Calculated properties

formula & symmetry & theory & result \\
\hline
Ga$_2$TeS$_2$ & No. 109 & r²SCAN & formation energy -0.69 eV atom⁻¹ \\
VZrC$_2$ & No. 166 & r²SCAN & D$_{calc}$ 6.34 g cm⁻³; energy relative to competing phases 147 meV/atom; cohesive energy of the solid 7.05 eV atom⁻¹; electronic DOS g(E$_F$) 0.43 per eV per atom \\